Calculated properties

According to LDA, NaAgPbSnCl₆ (space group R3) has a calculated bandgap of 3.05 eV. At the HSE06 level, CdZnSeTe (space group I212121) (at 6 GPa) (remark: without LO-TO splitting) shows a highest phonon wavenumber at q = 0 (without LO–TO splitting) of 235 cm^-1. At the SevenNet-0 (machine-learned potential) level, HfAgGa (space group P6̄m2) shows a formation energy from the elements of -0.24 eV atom⁻¹. According to PET-OMat-S+D3(BJ) (machine-learned potential), Mg2HgZn5Se8 (space group P3m1) has a B0 of 56 GPa. At the PBEsol level, Ca₃Sc₄O₉ (space group R3̄) shows a formation energy from the elements of -3.33 eV atom⁻¹. According to r2SCAN+rVV10, CdSnS₂ (space group P4/mmm) has a formation energy from the elements of -0.62 eV atom⁻¹. According to r2SCAN, HgZn₂CdTe₄ (space group Pm) has a lowest q = 0 optical phonon frequency ν_opt (minus sign if imaginary) of 24.60 cm^-1. According to HSE06, PbSn₄SeTe₄ (space group I4mm) has a conduction-band effective mass of 0.23 mₑ.